Simulation summary

r2SCAN+rVV10 gives Rb2RhBr2Cl4 (I4/mmm) an occupation n_4p per Rb atom of 6.0, an occupied Rb 4p band center relative to the Fermi level of -9.03 eV, an occupation n_4d per Rh atom of 7.5, an occupied Rh 4d band center relative to the Fermi level of -2.70 eV, an occupation n_4p per Br atom of 5.3 and an occupied Br 4p band center relative to the Fermi level of -1.67 eV.

r2SCAN+rVV10 gives CaMg3Bi3 (R-3, no. 148) an occupation n_6s per Bi atom of 1.9, an occupied Bi 6s band center relative to the Fermi level of -10.19 eV, an occupation n_6p per Bi atom of 4.6 and an occupied Bi 6p band center relative to the Fermi level of -1.54 eV.

r2SCAN+rVV10 predicts that Sr5As2 (C2/c, no. 15) has an occupation n_4s per As atom of 1.8, an occupied As 4s band center relative to the Fermi level of -10.64 eV, an occupation n_4p per As atom of 4.9 and an occupied As 4p band center relative to the Fermi level of -2.64 eV.

r2SCAN predicts that FeTa2Se4 (C2/m) has an occupation n_3d per Fe atom of 6.5, an occupied Fe 3d band center relative to the Fermi level of -3.15 eV, an occupation n_5d per Ta atom of 4.0, an occupied Ta 5d band center relative to the Fermi level of -3.04 eV, an occupation n_4p per Se atom of 4.5 and an occupied Se 4p band center relative to the Fermi level of -4.12 eV.

r2SCAN gives Mg3Ag4Al (R-3m) an occupation n_4d per Ag atom of 9.8, an occupied Ag 4d band center relative to the Fermi level of -5.63 eV, an occupation n_3p per Al atom of 3.2 and an occupied Al 3p band center relative to the Fermi level of -3.22 eV.

r2SCAN+U gives Fr2CrH4F10 (P21/c, no. 14) an occupation n_3d per Cr atom of 3.7, a VBM-referenced center of mass of the occupied Cr 3d partial DOS of -3.18 eV, an occupation n_1s per H atom of 0.3, a VBM-referenced center of mass of the occupied H 1s partial DOS of -6.38 eV, an occupation n_2p per F atom of 5.6 and a VBM-referenced center of mass of the occupied F 2p partial DOS of -2.91 eV.

r2SCAN+rVV10 gives Rb2SrI3Br (Immm, no. 71) an occupation n_4p per Rb atom of 6.0, a VBM-referenced center of mass of the occupied Rb 4p partial DOS of -10.06 eV, an occupation n_5p per I atom of 5.8, a VBM-referenced center of mass of the occupied I 5p partial DOS of -0.78 eV, an occupation n_4p per Br atom of 5.8 and a VBM-referenced center of mass of the occupied Br 4p partial DOS of -1.81 eV.

r2SCAN+rVV10 predicts that La3Sb2Te (P-3m1, no. 164) has an occupation n_5d per La atom of 2.0, an occupation n_4f per La atom of 0.2, an occupied La 4f band center relative to the Fermi level of -1.98 eV, an occupation n_5s per Sb atom of 1.5, an occupied Sb 5s band center relative to the Fermi level of -9.14 eV and an occupation n_5p per Sb atom of 3.7.

r2SCAN+rVV10 gives Zn(H2SO4)2(HSO4)2 (P21/c, no. 14) an occupation n_2p per O atom of 4.9 and a VBM-referenced center of mass of the occupied O 2p partial DOS of -3.13 eV.

r2SCAN predicts that Ca5Si3 (I4/mcm, no. 140) has an occupation n_3p per Si atom of 4.2 and an occupied Si 3p band center relative to the Fermi level of -1.39 eV.

r2SCAN predicts that Sc4RhGa3 (P4/mmm, no. 123) has an occupation n_4p per Ga atom of 2.4 and an occupied Ga 4p band center relative to the Fermi level of -2.65 eV.

r2SCAN gives RbTa(AsO4)2 (C2/m, no. 12) an occupation n_4p per As atom of 1.2, a VBM-referenced center of mass of the occupied As 4p partial DOS of -4.54 eV, an occupation n_2p per O atom of 4.9 and a VBM-referenced center of mass of the occupied O 2p partial DOS of -2.32 eV.

r2SCAN predicts that WCr2Al (Imm2, no. 44) has an occupation n_5d per W atom of 5.0, an occupied W 5d band center relative to the Fermi level of -2.70 eV, an occupation n_3d per Cr atom of 5.1, an occupied Cr 3d band center relative to the Fermi level of -2.23 eV, an occupation n_3p per Al atom of 2.4 and an occupied Al 3p band center relative to the Fermi level of -3.49 eV.

r2SCAN predicts that La2Fe2Ni15 (R-3m, no. 166) has an occupation n_3d per Ni atom of 8.8 and an occupied Ni 3d band center relative to the Fermi level of -2.13 eV.

r2SCAN gives Mg2ZnAsN (P4/mmm, no. 123) an occupation n_2p per N atom of 5.0 and a VBM-referenced center of mass of the occupied N 2p partial DOS of -3.52 eV.

r2SCAN+U gives HgFeF6 (P-1, no. 2) an occupation n_5d per Hg atom of 9.8, a VBM-referenced center of mass of the occupied Hg 5d partial DOS of -3.90 eV, an occupation n_3d per Fe atom of 5.4, a VBM-referenced center of mass of the occupied Fe 3d partial DOS of -5.82 eV, an occupation n_2p per F atom of 5.6 and a VBM-referenced center of mass of the occupied F 2p partial DOS of -2.72 eV.